substitutionally Sb-doped Σ5 (310)[001] symmetric tilt GB in fcc Cu, 0.20 nm² of GB area per Sb atom, stretched perpendicular to the GB plane at 0 K, in-plane lattice parameters fixed, bicrystal of 40 sites, 3.6 Å minimum width, GBs 12 Å apart, strain measured from the undoped bicrystal length, tension taken as positive; RPBE; tensile stress at 0% strain: -4.5 GPa; tensile stress at 3% strain: -0.1 GPa; tensile stress at 6% strain: 3.7 GPa; tensile stress at 9% strain: 6.7 GPa; tensile stress at 12% strain: 9.0 GPa; tensile stress at 15% strain: 10.6 GPa
gas-phase reaction PF4 → PF3 + F; a collision-limit estimate on PBE0-D3(BJ) (remark: not checked against measurements); upper bound on log10(k∞/s⁻¹) at 200 °C: -9.9; upper bound on log10(k∞/s⁻¹) at 300 °C: -5.3; upper bound on log10(k∞/s⁻¹) at 400 °C: -2.1
AlHMe2 adsorbed on Si0.5Ge0.5(100)-(2×1), with one H on each dimer atom, coverage 0.82 × 10¹⁴ cm⁻², molecular state; rev-vdW-DF2//r2SCAN+rVV10 (remark: not checked against measurements; one random arrangement of the alloy; counts from the monomer, though the vapour can be largely dimers); adsorption energy E_ads (negative = exothermic): -0.65 eV
non-crystalline Al2O3 with 7.2 surface OH groups per square nanometer, reaction O-[C3H7Cl2Si]* + MoCl5 → O-MoCl4* + [C3H7Cl2Si]Cl at a full inhibitor layer of trichloro(propyl)silane (bound by Si(nPr)Cl3 + H* → SiC3H7Cl2* + HCl; 2.7 per nm²), 1.11 nm² of surface per supercell; r2SCAN+rVV10 (remark: one patch of a glass that a learned potential made; the slab has a lower form); interatomic distance between the reacting silicon and chlorine atoms at the transition state: 2.19 Å; interatomic distance between the reacting molybdenum and oxygen atoms at the transition state: 1.89 Å; interatomic distance between the reacting silicon and oxygen atoms at the transition state: 2.13 Å; interatomic distance between the reacting molybdenum and chlorine atoms at the transition state: 2.55 Å